First-principles data

r2SCAN+rVV10 with HSE06 band edges run on γ′-Cu3Al(100)/SiC(110) (F-43m) (remark: this method failed a lab check: a barrier's change between two metals on one substrate) finished: n-type Schottky barrier height = 0.50 eV, p-type Schottky barrier height = 1.72 eV
r2SCAN with HSE06 band edges run on Mo3Ga on Si(001) (remark: this method failed its lab check) finished: n-type Schottky barrier height = 0.53 eV, p-type Schottky barrier height = 0.59 eV